Calculated properties

We ran harmonic transition-state theory on r²SCAN+rVV10//rev-vdW-DF2 on the reaction MoOCl<sub>4</sub>* → MoCl<sub>4</sub>* + O* on Si-terminated tetragonal MoSi<sub>2</sub>(112) precovered with 3.2 N(CH<sub>3</sub>)<sub>2</sub> per nm² (1.24 nm² of surface per periodic cell) (remark: the same calculation in rev-vdW-DF2 missed its lab check on clean surfaces' barriers; only an estimate, as no saddle converged; may be too fast, as any rise to the separated fragments isn't counted) and found that its log10 of the forward rate constant in s⁻¹ at 200 °C is 8.9, its log10 of the forward rate constant in s⁻¹ at 300 °C is 9.5, its log10 of the forward rate constant in s⁻¹ at 400 °C is 9.9 and its log10 γ (reaction probability per gas-phase collision with the surface, no blocking by the layer, 300 °C) is 0.0. When Er on Ga's site in ZnInGaO4 (R3m) (ordered model, neutral, 1e20 defects/cm³) is calculated with r²SCAN + T-matrix and Boltzmann transport (remark: this method missed its lab check; the real, disordered material conducts heat much less well), the mean phonon-defect scattering rate τ⁻¹ at 1.5 THz from the mass perturbation V<sub>M</sub> alone is 1.4 ns⁻¹. When Cd-doped layered hexagonal ZnS (8.33% of cation sites, layers held flat) (zero external stress, random alloy modelled by one Zn<sub>44</sub>Cd<sub>4</sub>S<sub>48</sub> SQS) is calculated with r²SCAN+rVV10, the volume/cation is 39.77 Å³ and the c/a ratio is 1.466. When a shorted capacitor of tetragonal (P4mm) PbTiO3 (001) between Ru-ended RuAl(001) electrodes (16 cation planes thick, ending in TiO2 below and PbO above, CsCl-type RuAl strained to fit the film, abrupt single-domain model, polarized away from the top interface, planes counted from the interface that the polarization points away from) is calculated with r²SCAN+rVV10 (remark: not checked against measurements; the electrode is strained by up to 8.0%), the cation–anion polar displacement along the film normal in cation plane 7 is 0.41 angstrom, the cation–anion polar displacement along the film normal in cation plane 8 is 0.31 angstrom, the cation–anion polar displacement along the film normal in cation plane 9 is 0.41 angstrom, the cation–anion polar displacement along the film normal in cation plane 10 is 0.31 angstrom, the cation–anion polar displacement along the film normal in cation plane 11 is 0.41 angstrom and the cation–anion polar displacement along the film normal in cation plane 12 is 0.30 angstrom.